First-principles data

| Compound | Space group | Functional | Modulus of rigidity (G) [GPa] | Young's modulus E [GPa] | Poisson's ratio ν | ρ_calc [g/cc] | Bulk modulus (K) [GPa] | Universal anisotropy index (5G_V/GR + KV/KR − 6) | measured |
|---|---|---|---|---|---|---|---|---|---|
| La3Zn2Si2 | Immm | r2SCAN | 41.9 | 104 | 0.24 | 5.73 | 65.5 | 0.16 | - |
| As2Se3 | C2/m | r2SCAN+rVV10 | 20.4 | 49.2 | 0.21 | 5.31 | 24.1 | 2.1 | As2Se3 (amorphous): shear modulus = 7 GPa (solid-like (unrelaxed) modulus of the glass), Poisson's ratio = 0.29, density = 4.62 g/cm³ (290 K), bulk modulus = 14.37 GPa (298 K, adiabatic); As2Se3 (amorphous, glass): Young's modulus = 18.3 GPa |
| Cs2Zn(SO4)2·6H2O | #14 | r2SCAN | 9.5 | 25.5 | 0.34 | 2.90 | 26.8 | 0.96 | density = 2.8753 g/cm³ (293 K) |
| Ba1 Bi2 S4 | #63 | r2SCAN+rVV10 | 25.3 | 66.5 | 0.32 | 5.96 | 60.4 | 0.78 | - |
| Cr1 Se4 V1 | #10 | r2SCAN+rVV10 | 19.6 | 49.7 | 0.27 | 5.55 | 31.9 | 3.3 | - |
| Nb2 Ni3 S8 | #55 | r2SCAN | 30.6 | 71.7 | 0.17 | 4.18 | 30.9 | 1.5 | - |
| Pd6 Sc1 V1 | #123 | r2SCAN | 75.3 | 197 | 0.31 | 10.1 | 171 | 0.69 | - |
| Cs2ReF6 | P-3m1 | r2SCAN | 12.2 | 31.5 | 0.30 | 5.52 | 25.2 | 0.35 | - |
| Al8 Mn4 Th1 | #139 | r2SCAN | 74.4 | 177 | 0.19 | 5.34 | 94.2 | 0.24 | - |
| Ir3 Zr5 | #193 | r2SCAN | 50.7 | 138 | 0.36 | 11.1 | 166 | 0.08 | - |
| TbGa | Cmcm | r2SCAN | 46.1 | 114 | 0.24 | 7.90 | 71.8 | 0.38 | - |
| TiTa6Rh | Amm2 | r2SCAN | 72.7 | 195 | 0.34 | 14.9 | 202 | 0.07 | - |